{"formula": "CrAl3", "case": "(0001) film, about 9 Å thick", "xc": "DFT-r2SCAN", "magnetic moment [μB/atom]": 0.78}
{"formula": "In2GaAlP4", "sg": "P3m1", "case": "neutral Al interstitial, 32-atom cell, from the pure elements", "xc": "PET-OMAD-S (machine-learned potential)", "formation energy [eV]": 1.63}
{"formula": "Zr5Sn3", "sg": "P63/mcm", "xc": "DFT-r2SCAN", "density of states within about 0.4 eV of the Fermi level [states/eV per atom]": 0.582}
{"formula": "MnCu3Al4", "sg": "P4/mmm", "case": "neutral manganese-site vacancy, pure-element reservoirs, 32-atom supercell", "xc": "DFT-PBEsol", "formation energy [eV]": 0.66}
{"formula": "AuCu3-type YbIn3(111) surface", "case": "10.5 Å thick layer", "xc": "DFT-r2SCAN", "surface energy [J/m2]": 0.77}
{"formula": "PbSe2", "sg": "I4/mcm", "case": "selenium-site bismuth, sublattice concentration 1/16", "xc": "PET-OMat-S (machine-learned potential)", "substitution energy [eV]": 1.00}
{"formula": "PdV2Te6", "sg": "C2/m", "xc": "r2SCAN+rVV10", "density of states within about 0.2 eV of the Fermi level [states/eV per atom]": 0.615, "spin polarisation near the Fermi level [%]": 55.57, "largest spin moment on one atom [μB]": 1.832}
{"formula": "ε-InSe", "case": "indium-site nickel (site 2 of 2), sublattice concentration 1/16", "xc": "DFT (LDA)", "net spin moment of the cell [μB]": 1, "largest spin moment on one atom [μB]": 0.681}